Simulation summary

In3AlAs4 (#215), Pt replacing Al (Pt_Al), ordered alloy by DD-RSH-CAM → shortest Pt–As bond length, q = +2 2.41 angstrom, off-center displacement of Pt (charge state +2) 0.09 angstrom, shortest Pt–As bond length, q = +1 2.41 angstrom, off-center displacement of Pt (charge state +1) 0.24 angstrom, shortest Pt–As bond length, q = 0 2.42 angstrom, off-center displacement of Pt (charge state 0) 0.23 angstrom
titanium disilicide (#70), I bound to the Si vacancy, I with 5 Ti and 9 Si neighbors by RPBE on rescaled r2SCAN geometries (remark: not checked against measurements; the small cell strains the interstitial, raising its energy) → binding energy of interstitial iodine to the vacancy excluding ZPE (positive for attraction) 4.52 eV, vacancy trap binding energy for the iodine interstitial (attraction positive, r2SCAN ZPVE included) 4.52 eV
gaseous Si(iPr)F3, name: trifluoro(isopropyl)silane by binary-encounter-Bethe (BEB) theory on G0W0 levels//ωB97X-D3(BJ) (remark: not checked against measurements) → electron energy at the ionization cross section maximum 90 eV
In-Ga-Zn oxide (amorphous, 1:1:4 metal atomic ratio), O atom (of a hydroxyl; neighbours Zn at 2.03 Å (which has 4 O), Zn at 2.12 Å (5 O), In at 2.14 Å (5 O); H at 0.995 Å; 1.0 Å from the defect) at interstitial H (charge +1; as a hydroxyl; nearest metals Zn at 2.4 Å, Zn at 2.4 Å, Zn at 2.4 Å, Zn at 2.6 Å and In at 2.7 Å) by r2SCAN ΔSCF (remark: a learned potential made the glass; includes a lasting rearrangement of the glass; without the cell's charged background, about 0.2 eV higher per unit of positive charge) → O 1s core-level binding energy shift relative to the O average in the defect-free film 0.97 eV
Si-Si bond cleavage by aqueous HF in the Si(OH)3-Si(SiH3)(GeH3)2 cluster model of SiGe, explicit solvation by 3 further H2O, 1 mol dm⁻³ etchant, by an associative mechanism by PBE0-D3(BJ)/SMD//B3LYP-D4 (remark: this method missed its lab check; the change with temperature is unreliable) → log10 of the reaction rate per bond in 1/s from the Eyring equation at 80 °C with 1 M etchant 3.1
Al/Ru-terminated RuAl(110) with adsorbed CHCOH by detailed balance with unit sticking on r2SCAN+rVV10//rev-vdW-DF2 (remark: the same calculation in rev-vdW-DF2 missed its lab check on binding energies; the slab's lower magnetic state isn't used) → log10(k_des/s⁻¹) at 200 °C -21.0, log10(k_des/s⁻¹) at 300 °C -14.2, log10(k_des/s⁻¹) at 400 °C -9.4
cyclo[C(CHC)CCCHCH] on O-precovered Ru(10-15) (8.9 O per nm²), A = 1.35 nm² by optB88-vdW//rev-vdW-DF2 (remark: the same calculation in rev-vdW-DF2 missed its lab check on clean surfaces; the layer rearranges into a higher form than its reference, and a lower one may exist; the search may have missed a lower arrangement of the layer) → formation energy with CH4(g) and H2(g) as reference states 8.62 eV, change in adsorption energy relative to the clean surface (positive = weaker binding) 1.77 eV
surface reaction SiH2I2* → SiH2I* + I* over Si-terminated Mo3Si(110) with a preadsorbed I density of 5.9 per nm², A = 1.35 nm² by r2SCAN+rVV10//rev-vdW-DF2 (remark: not checked against measurements) → reaction energy with each species adsorbed separately 1.37 eV
alpha-Al2O3 (R-3c), La on Al's site next to interstitial O, charge 0, atom: O with 3 Al at 1.83 to 1.96 Å and 1 La at 2.51 Å, 2.5 Å from the defect by r2SCAN ΔSCF (remark: such values missed their lab check) → O 1s core-level binding energy shift from the defect-free crystal -0.76 eV, O 1s BE shift due to initial-state effects, relative to the perfect lattice -0.61 eV, screening contribution to the O 1s binding-energy shift with respect to the pristine crystal -0.15 eV
a shorted capacitor of tetragonal (P4mm) PbZr0.5Ti0.5O3 (001) between Pt(001) electrodes, 16 cation planes thick, ending in (Zr,Ti)O2 below and PbO above, ordered alloy, fcc Pt strained to fit the film, abrupt single-domain model, polarized away from the top interface by r2SCAN+rVV10 (remark: the same calculation in HSE06 missed its lab check) → electron barrier height for polarization directed away from the interface 2.02 eV, electron injection barrier at the electrode to which the polarization points 0.94 eV, hole SBH at the interface on the tail side of the polarization vector 0.80 eV, Schottky barrier for holes ΦBp (P toward the contact) 1.88 eV
the reaction CH2CH* → C2H2* + H* on Al/Cu-terminated η2-CuAl(001) (axes b < c < a) by rev-vdW-DF2 (remark: not checked against measurements) → reaction energy with each species adsorbed separately 0.24 eV
anatase titanium dioxide, La in an interstitial position (La_i), in the lowest-lying minimum on its diffusion path by GGA-PBEsol (remark: a rival form or path lies close; not checked against measurements) → relaxation volume of the defect with charge +3, electron chemical potential at the VBM 38.8 Å³, trace of the relaxation volume tensor for q = +3, EF at the CBM 35.2 Å³